{"compound": "CaYCuZn", "space_group": "F-43m", "method": "WC", "ΔH_f [eV per atom]": -0.2}